Calculated properties

According to DD-PBE0 on HSE06 geometries, an Al dopant on a Ga site complexed with a Ca dopant on a Ga site in hexagonal GaN (charge 0, spin 1/2, about C1 symmetry, nucleus: Ga with 4 N at 1.93 to 1.96 Å, 1.96 Å from the atom with the most spin) (remark: the isotropic part lacks core polarization) has an isotropic ⁶⁹Ga hyperfine coupling a of -91.7 MHz and an axial ⁶⁹Ga hyperfine coupling b (A∥ = a + 2b) of 1.78 MHz.

At the HSE06 level, a Zn dopant on a Ga site complexed with a Zr dopant on a Ga site in monoclinic Ga2O3 (charge +1, spin 1/2, on the Ga site with 4 O at a mean 1.84 Å and the Ga site with 6 O at a mean 2.00 Å, about C1 symmetry, nucleus: Ga with 4 O at 1.83 to 1.87 Å, 3.19 Å from the atom with the most spin) (remark: the isotropic part lacks core polarization) shows an isotropic ⁶⁹Ga hyperfine coupling a of -29.2 MHz and an axial ⁶⁹Ga hyperfine coupling b (A∥ = a + 2b) of 0.60 MHz.